Computed values

Compound  Symmetry  Case  experimental value  Method  Theoretical electronic band gap [eV]
ordered Ga4Sn0.5Ge0.5O8  P-1, No. 2  biaxial ε∥ = -3%, (010) plane  -  HSE06@PBE  4.2
TiSi2C2Sn  P3m1, No. 156  at a pressure of 8 GPa  -  DFT (PBE)  0.0
Ga5Al3N8  Cm  Cm order with 50% unlike pairs  -  DFT-LDA  2.6
rock-salt scandium mononitride  Fm-3m, No. 225  -  band gap = 0.9 eV  HSE06 hybrid DFT  0.9
In3AlGa2P3As3  P31m, No. 157  biaxial ε∥ = -1%, (0001) plane  -  HSEsol  0.6
TaSi2C3  P3m1, No. 156  biaxial ε∥ = +0.5%, (0001) plane  -  DFT (PBEsol)  0.0
ordered W0.5Mo0.5S2  -  2D sheet  -  HSE06 hybrid DFT  2.4
CoP4 (cobalt tetraphosphide)  Immm, No. 71  -  -  DFT (PBE)  0.0